Computed values

- RuCo₂Al, thin film exposing the (110) face, about 8 Å thick, with Ti for the outermost Al: DFT (PBEsol) work function 4.7 eV
- CaAuSb, (10-10) film, about 8 Å thick, with Ag for the outermost Au: N12-SX theoretical band gap 0.5 eV
- Ru₂CoCuAl₄ (P4mm): HSE06 hybrid DFT (remark: doubtful: it includes the strain energy of another functional's geometry) formation energy -0.6 eV/atom
- Y3AlC3 (Pmma), Ga substituting for Al, 1 in 4: HSE06 hybrid DFT density of states within about 0.4 eV of the Fermi level 0.246 states/eV per atom
- Ga₂Al₂NP₃ (R3m), neutral point defect Vac_P (next to 1 Al and 3 Ga), 32-atom cell: r2SCAN meta-GGA mean outward shift of the defect site's first shell of neighbours -0.144 Å, largest shift of a host atom 0.225 Å
- MgCN2 (P63/mmc), B substituting for C, 25% B: HSE06 hybrid DFT (remark: doubtful: the run may have ended in a false, metastable or unconverged electronic or spin state) theoretical widest gap near the Fermi level 3.836 eV, net spin moment of the cell 0.375 μB, largest spin moment on one atom 0.201 μB
- MgCu₅ (R32), neutral point defect Nᵢ, 24-atom cell: HSE06 hybrid DFT density of states within about 0.4 eV of the Fermi level 0.230 states/eV per atom
- CaZnGe (P6₃/mmc), (11-20) slab, 8.5 Å film: HSE12 (remark: doubtful: it includes the strain energy of another functional's geometry) surface energy 1.1 J/m2
- Mn₃Ni₂ (P4/mmm): HSEsol theoretical band gap 0.0 eV
- Ni₆TiSi₄ (P-6m2): HSEsol density of states within about 0.4 eV of the Fermi level 0.347 states/eV per atom
- KGaH₂ (Cmcm): r2SCAN meta-GGA electron effective mass 0.14 m_e
- ordered CdS₀.₂₅Se₀.₇₅ (Pm): B3LYP theoretical widest gap near the Fermi level 1.849 eV, theoretical gap between filled and empty levels 1.849 eV
- Mg4Cd2Y3Ag3 (Imm2): SevenNet-0 (machine-learned potential) highest zone-centre vibration of the computed cell 226.2 cm⁻¹, energy of mixing from Mg2YAg and Cd2YAg in the F-43m structure 2.705 meV/atom
- Pd₅SnTe₂, neutral point defect Pd_Sn in a sheet, 32-atom cell: rev-vdW-DF2 work function 4.5 eV
- PbCdBr2I2 (C2/m), sheet, 2 layers: PBEsol+D3(BJ) electron effective mass 0.39 m_e
- Ni2AgIn (P-3m1), (10-10) surface, 14.6 Å film: DFT-LDA (remark: doubtful: it includes the strain energy of another functional's geometry) surface energy 1.5 J/m2
- TiAu₃Zn₃ (R-3): DFT (PBEsol) elastic constant C13 103.0 GPa, elastic constant C33 200.6 GPa, elastic constant C44 41.32 GPa, largest spin moment on one atom 0.302 μB, Poisson's ratio (Hill average) 0.360, longitudinal speed of sound in a polycrystal 3.916 km/s
- BeV₂O₆ (C2), neutral vanadium self-interstitial, 36-atom cell: r2SCAN+D3(BJ)-ATM (remark: doubtful: differences from other cells or methods may come from unequal k-meshes, smearings or other settings) largest spin moment on one atom 0.910 μB
- HgTlF₆ (P-1): SOGGA (remark: doubtful: the average over energy may be far from the value at the Fermi level itself, and can even change the other way) density of states within about 0.2 eV of the Fermi level 0.618 states/eV per atom
- La2RhSn4 (Amm2): HSE06 hybrid DFT density of states within about 0.2 eV of the Fermi level 0.421 states/eV per atom
- RhIn₅ (Pmma), point defect Zn_In (site 1 of 4), 1 in 20: r2SCAN meta-GGA substitution energy 0.1 eV
- Ge2Si3C3 (Amm2): DFT-LDA density of states within about 0.4 eV of the Fermi level 0.121 states/eV per atom
- W₂ReO₉ (Cmmm), point defect Ta_W, 1 in 4: PET-OMAD-S (machine-learned potential) substitution energy -1.7 eV
- Ca₂CdO₃ (P-3m1), (10-10) slab, 11.7 Å film: HSEsol theoretical smallest direct gap 1.847 eV
- In₃Al₄As₇ (Cm), point defect P_As (site 1 of 7), 1 in 21: HSE06 hybrid DFT theoretical widest gap near the Fermi level 1.481 eV, theoretical gap between filled and empty levels 1.481 eV
- Ta₅Mo₄ (I4/mmm), (101) slab, 12.1 Å film: PET-MAD-S 1.6 (machine-learned potential) surface energy 3.1 J/m2
- BaPd₂Sb₂ (P4/nmm), (100) slab, 9.4 Å film: r2SCAN meta-GGA work function 3.8 eV
- Cs₂Ga₂As₂O, thin film exposing the (110) face, about 8 Å thick (on the ordered crystal's own axes), with Tl for the outermost Cs: TASK ionization potential 4.6 eV
- Ni₂CuAl₂ (P3m1): r2SCAN+rVV10 formation energy -0.3 eV/atom
- Sc2S2Te (Immm), (010) surface, 12.6 Å film: HISS electron affinity 3.8 eV
- Fe₃Pt₆Mn₂Ni (C2/m): HSE12s (remark: not the ground state) theoretical band gap 0.0 eV
- Sb₆SeTe₈ (C2/m), two-dimensional (2D) nanosheet, 1 layer: r2SCAN+rVV10 electron affinity 4.3 eV